[ωB97X-D3(BJ)] gaseous WCl5(SH)⁺, doublet, cation of: pentachloro(sulfanyl)tungsten: largest Cl-W-S angle = 166 degrees